DFT results

compound & symmetry & case & method & mean atomic volume [A^3/atom] \\
\hline
HfMo$_3$S$_7$Te & P3m1, No. 156 & - & rVV10 & 20.3 \\
S$_3$Se$_2$TeTi$_3$ & R3, No. 146 & +3.6% uniaxial deformation along [0001] & HSE06+D3(BJ) & 20.5 \\